Computed values

r²SCAN+rVV10 predicts that the tetragonal CuInS$_{2}$(110)/cubic LaAlO$_{3}$(110) interface has an interfacial work of separation of 1.28 J m-2, a minimum interfacial distance of 2.26 Å and an interface dipole Δ of 0.75 eV. r²SCAN+rVV10 with HSE06 band edges predicts that Imma Ca3GeO(110) on R-3m MgAl2Se4(0001) has a VBO (Ca$_{3}$GeO relative to MgAl$_{2}$Se$_{4}$) of 2.10 eV and a CBO (Ca$_{3}$GeO relative to MgAl$_{2}$Se$_{4}$) of 0.75 eV.